Computed values

Crystal, Symmetry, System, Functional, Remark, Result
Cs₃BAs₂, "C2/c, No. 15", electron transport, HSE06+SOC, -, thermopower S with 1e+21 carriers/cm³ at 600 K -77 μV K⁻¹
In₅S₅Br, "Pmn2₁, No. 31", -, r2SCAN+SOC, -, thermopower of the undoped material at 600 K assuming DOS-proportional scattering -41 μV K⁻¹; thermopower of the undoped material at 900 K assuming DOS-proportional scattering 5 μV K⁻¹
LaMg₂Ir₂, "I4/mmm, No. 139", -, DFT-r2SCAN, -, electric field gradient V_zz at Ir -6.66 ×10²¹ V/m²; (V_xx − V_yy)/V_zz at the Ir site 0.00; absolute value of the nuclear quadrupole coupling constant of iridium 131 MHz; maximum iridium nuclear quadrupole resonance (NQR) frequency 65.7 MHz
Ba₃Au₂Sn₄, "C2/m, No. 12", recoil-free γ-ray resonance absorption by gold-197, DFT-r2SCAN, -, ΔE_Q(Au) 2.91 mm/s; electric field gradient V_zz at Au 27.3 ×10²¹ V/m²; (V_xx − V_yy)/V_zz at the Au site 0.12
SrPd2GeSb, P4/nmm, -, DFT-r2SCAN, -, second-order elastic constant C44 19.5 GPa
HgGa₄As₄S, "R3m, No. 160", -, DFT-r2SCAN, -, per-axis rms displacement of Hg atoms from equilibrium at 298 K 0.155 Å; per-axis rms displacement of Ga atoms from equilibrium at 298 K 0.097 Å; per-axis rms displacement of As atoms from equilibrium at 298 K 0.091 Å; per-axis rms displacement of S atoms from equilibrium at 298 K 0.112 Å
Ti₃Ni₂Au₃, "P6̄2m, No. 189", recoil-free γ-ray resonance absorption by gold-197, DFT-r2SCAN, -, ΔE_Q(Au) 2.95 mm/s; electric field gradient V_zz at Au 25.6 ×10²¹ V/m²; (V_xx − V_yy)/V_zz at the Au site 0.75
Ba₂LaAlS₅, "Cmc2₁, No. 36", -, r2SCAN+rVV10, -, per-axis rms displacement of Ba atoms from equilibrium at 298 K 0.104 Å; per-axis rms displacement of La atoms from equilibrium at 298 K 0.096 Å; per-axis rms displacement of Al atoms from equilibrium at 298 K 0.100 Å; per-axis rms displacement of S atoms from equilibrium at 298 K 0.104 Å
filled skutterudite SrOs₄Sb₁₂, -, -, DFT-r2SCAN, -, electric field gradient V_zz at Os 12.9 ×10²¹ V/m²; (V_xx − V_yy)/V_zz at the Os site 0.00; absolute value of the nuclear quadrupole coupling constant of osmium 268 MHz; maximum osmium nuclear quadrupole resonance (NQR) frequency 134 MHz
RbTl₂Cu₂Br₇, "R32, No. 155", -, DFT-HSE06, -, maximum absolute site-projected moment within Cu spheres 0.64 μB
Pnma BaCu2Se2(101) on P-3m1 Ge2Sb2Te5(0001), -, -, r2SCAN+rVV10, -, interfacial work of separation 0.38 J m⁻²; smallest cross-interface atomic separation 2.72 Å; interface dipole potential -0.07 eV
ordered BeTe₀.₅Se₀.₅, "P4̄m2, No. 115", -, DFT-r2SCAN, -, n (E ⊥ c) 2.509; refractive index for polarisation parallel to the c-axis 2.507
CaPt₂Zn₃, "Cmcm, No. 63", -, DFT-r2SCAN, -, electric field gradient V_zz at Pt -26.5 ×10²¹ V/m²; (V_xx − V_yy)/V_zz at the Pt site 0.31
LiI, "Fm3̄m, No. 225", -, PBE+D3, -, ω_max(Γ) with LO-TO splitting 292 cm⁻¹; zone-centre longitudinal optic mode frequency 292 cm⁻¹
Rb₂LaNb₂O₇Cl, "P4/mmm, No. 123", free holes, HSE06+SOC, -, maximum PF/τ at 300 K 20 ×10¹⁰ W/(m K² s); maximum PF/τ at 600 K 31 ×10¹⁰ W/(m K² s); maximum PF/τ at 900 K 40 ×10¹⁰ W/(m K² s)
anti-Ruddlesden-Popper Ca₄Sb₂O, -, "Ca self-interstitial (Caᵢ), in the growth that favours it most", r2SCAN+rVV10 with HSE06 band edges, further charges may be stable, defect formation energy with E_F halfway between the VBM and CBM 1.05 eV
Ca₃N₂, "R3̄c, No. 167", -, HSE06+SOC, -, Seebeck tensor component S_aa at 900 K without doping -745 μV K⁻¹; intrinsic Seebeck coefficient along the c axis at 900 K -784 μV K⁻¹
Ru₃AuAl₄, "Pmmm, No. 47", -, DFT-r2SCAN, -, electric field gradient V_zz at Au 34.3 ×10²¹ V/m²; (V_xx − V_yy)/V_zz at the Au site 0.24; absolute value of the nuclear quadrupole coupling constant of gold 454 MHz; maximum gold nuclear quadrupole resonance (NQR) frequency 229 MHz
Rh2CrSi, I4/mmm, -, r2SCAN+SOC, -, m_L(Cr) with spins along the c direction 0.006 μB; Cr orbital magnetic moment (spin quantization axis along a) 0.017 μB
BaPtRuO₆, "P312, No. 149", -, DFT-r2SCAN, -, per-axis rms displacement of Ba atoms from equilibrium at 0 K 0.040 Å; per-axis rms displacement of Pt atoms from equilibrium at 0 K 0.029 Å; per-axis rms displacement of Ru atoms from equilibrium at 0 K 0.033 Å; per-axis rms displacement of O atoms from equilibrium at 0 K 0.059 Å
Nb₂MnRh₃, "Cmmm, No. 65", -, r2SCAN+SOC, -, anisotropy constant K 0.11 MJ/m³; magnetocrystalline anisotropy (MCA) 0.063 meV per magnetic atom; μ₀H_K 1.0 T; magnetic hardness parameter κ 1.39; upper limit of the energy product 14 kJ/m³
KCl₂F₈, "I422, No. 97", -, DFT-HSE06, -, maximum absolute site-projected moment within Cl spheres 0.17 μB
Nb₂MoMn, "Pmma, No. 51", -, r2SCAN+SOC, -, m_L(Mn) with spins along the c direction 0.015 μB; m_orb(Mn) for M ∥ b 0.009 μB
Y2Fe2Rh2IrB4, Fmmm, -, DFT-r2SCAN, -, (V_xx − V_yy)/V_zz at the Fe site 0.25